[Ce(C2H7O7P2)(H2O)7]³⁺ complex in water, tricapped trigonal prismatic, singlet, ligand bound by 2 phosphoryl O, protonated at alcohol O and phosphoryl O ×3; ligand, in any protonation state: 1-hydroxyethane-1,1-diphosphonate / ωB97M-V/SMD//B3LYP-D4 with no outer waters / IAO partial charge of Ce: 1.46 e / IAO-based charge of coordinated 1-hydroxyethane-1,1-diphosphonate: 0.00 e / average H2O ligand charge (IAO): 0.22 e / highest IAO charge on any H atom: 0.458 e